First-principles data

Formula & System & Functional & Remark & Result \\
\hline
bare β-Si3N4(10-10) & surface N atom (bonded to 4 Si; 1.9 Å below the adsorbate-free surface's top heavy atom) beside intact adsorbed aniline, coverage 0.76 per nm² & HSE06 ΔSCF on r2SCAN+rVV10 geometries & its lab check passed, but had no case like this; at best metastable, as a reacted form is lower; a bond of the surface opens & N 1s binding energy (referenced to the vacuum level of the adsorbate-free surface, calibrated to one measured line) 404.30 eV; N 1s relative binding energy (substrate line set to zero) 0.71 eV \\
hydroxyl-covered anatase TiO2(001) with a terminal OH density of 4.7 × 10¹⁴ cm⁻² & N atom (bonded to 2 N, and to Ti of the surface) of intact adsorbed benzotriazole, adsorbed at a surface density of 0.78 × 10¹⁴ per cm² & r2SCAN ΔSCF on r2SCAN+rVV10 geometries & its lab check passed, but had no case like this; the real surface's full reconstruction is left out & N 1s binding energy (referenced to the vacuum level of the adsorbate-free surface, calibrated to one measured line) 406.41 eV \\
low-cristobalite SiO2(101) covered with NH2 at an areal density of 4.9 nm⁻² & surface N atom (bonded to 3 H and Si; donating an H bond to Br, donating an H bond to N; 0.1 Å below the adsorbate-free surface's top heavy atom) beside reacted HBr (split into Br (with no bond to the surface) and H (on N)), adsorbed at a surface density of 0.61 × 10¹⁴ per cm² & PBEsol ΔSCF on r2SCAN+rVV10 geometries & its lab check passed, but had no case like this; one of several forms of this termination; the surface is metastable, as it has a lower form; other products may be lower & N 1s binding energy (referenced to the vacuum level of the adsorbate-free surface, calibrated to one measured line) 404.78 eV \\
pristine (10-10)-oriented slab of wurtzite-phase ZnO & N atom (in C6H18N3Zr; bonded to 2 C and Zr) of the adsorbed product of the step Zr(NMe2)4 → Zr(NMe2)3* + NMe2*, adsorbed at a surface density of 0.75 × 10¹⁴ per cm² & PBEsol ΔSCF on r2SCAN+rVV10 geometries & its lab check passed, but had no case like this; the product may have lower forms & N 1s binding energy (referenced to the vacuum level of the adsorbate-free surface, calibrated to one measured line) 403.38 eV \\
fully NH-covered TiN(111), with NH on the N sites that continue the bulk lattice & N atom (in C7H13N2Ti; bonded to 2 C and Ti; accepting an H bond from N) of the adsorbed product of the step N-Ti(C5H5)(NMe2)2* + NH3 → N-Ti(C5H5)(NH2)(NMe2)* + HNMe2 (earlier: TiCp(NMe2)3 binds at N-H and loses NMe2 as HNMe2), adsorbed at a surface density of 1.08 × 10¹⁴ per cm² & PBEsol ΔSCF on r2SCAN+rVV10 geometries & its lab check passed, but had no case like this; an idealized termination; the product may have lower forms; the hole is probably overscreened in this small cell & N 1s binding energy (referenced to the Fermi level, calibrated to one measured line) 398.56 eV; N 1s relative binding energy (substrate line set to zero) 1.12 eV \\
Al2O3/Ge(001) & added N atom (bonded to 3 Ge at 1.92 Å; 1.2 Å into the Ge from the interface) at a Ge dangling bond (backed by three Ge) with N in place of the Ge (charge 0; 1.2 Å into the Ge from the interface) in a stack & HSE06 ΔSCF & atoms' shifts narrowly missed their lab check; one small model of the interface & N 1s BE (vs. Ge VBM, calibrated to one measured peak) 397.07 eV \\
Ru(0001) slab with an ordered (2×2) overlayer of O adatoms in threefold hcp positions (¼ monolayer) & N atom (in C8H20N2Si; bonded to H, C and Si) of reacted SiH2(NHtBu)2 (split into C8H20N2Si (on O and Ru) and 2 × H (on Ru)), adsorbed at a surface density of 0.57 × 10¹⁴ per cm² & PBEsol ΔSCF on r2SCAN+rVV10 geometries & its lab check passed, but had no case like this; other products may be lower & N 1s binding energy (referenced to the Fermi level, calibrated to one measured line) 397.73 eV \\
hydroxylated m-HfO2(-111) slab with 2.3 singly coordinated and 2.3 bridge-bonded OH groups per nm² of surface & N atom (in C4H12N2Sn; bonded to 2 C and Sn) of the adsorbed product of the step O-H* + O-Sn(NMe2)3* → (O)2Sn(NMe2)2* + HNMe2 (earlier: Sn(NMe2)4 binds at O-H and loses NMe2 as HNMe2), adsorbed at a surface density of 0.76 × 10¹⁴ per cm² & HSE06 ΔSCF on r2SCAN+rVV10 geometries & its lab check passed, but had no case like this; the product may have lower forms & N 1s binding energy (referenced to the vacuum level of the adsorbate-free surface, calibrated to one measured line) 403.66 eV \\
clean amorphous Al2O3 surface & N atom (bonded to 2 C, and to Al of the surface) of intact adsorbed pyridine, adsorbed at a surface density of 0.90 × 10¹⁴ per cm² & r2SCAN ΔSCF on r2SCAN+rVV10 geometries & one small patch, and a learned potential made the glass; a bond of the surface opens; less sure, as electrons probably drifted into a level that the hole pulls down & N 1s binding energy (referenced to the vacuum level of the adsorbate-free surface, calibrated to one measured line) 406.75 eV \\
OH-covered β-Ga2O3(010) (terminal hydroxyl density 5.8 nm⁻², bridging hydroxyl density 5.8 nm⁻²) & N atom (in H3N2; bonded to 2 H and N; accepting an H bond from O, donating an H bond to O) of the adsorbed product of the step OH* + N2H4 → NHNH2* + H2O, adsorbed at a surface density of 0.73 × 10¹⁴ per cm² & PBEsol ΔSCF on r2SCAN+rVV10 geometries & its lab check passed, but had no case like this; the product may have lower forms & N 1s binding energy (referenced to the vacuum level of the adsorbate-free surface, calibrated to one measured line) 404.72 eV \\
hydroxylated (-111) face of monoclinic-phase ZrO2 bearing 4.5 bridging OH groups per square nanometer & N atom (bonded to 3 F, and to Zr of the surface) of intact adsorbed NF3, adsorbed at a surface density of 0.75 × 10¹⁴ per cm² & r2SCAN ΔSCF on r2SCAN+rVV10 geometries & its lab check passed, but had no case like this; at best metastable, as a reacted form is lower; less sure, as electrons probably drifted into a level that the hole pulls down; functionals disagree widely & N 1s binding energy (referenced to the vacuum level of the adsorbate-free surface, calibrated to one measured line) 412.17 eV \\
AlN(0001) with H2O adsorbed on a quarter of the first-layer Al atoms and OH on all the others & N atom (bonded to 2 C and Hf; accepting an H bond from O; one of 3 alike) of intact adsorbed Hf(NMe2)4, adsorbed at a surface density of 1.00 × 10¹⁴ per cm² & r2SCAN ΔSCF on r2SCAN+rVV10 geometries & its lab check passed, but had no case like this; the slab has an unscreened polarization field; the surface is metastable, as it has a lower form; the slab's own field lowers the top's lines by roughly 0.55 eV against the substrate's; at best metastable, as a reacted form is lower & N 1s binding energy (referenced to the vacuum level of the adsorbate-free surface, calibrated to one measured line) 402.58 eV; N 1s relative binding energy (substrate line set to zero) 0.79 eV; N 1s core-level shift excluding final-state screening, relative to the same line of the substrate 0.26 eV \\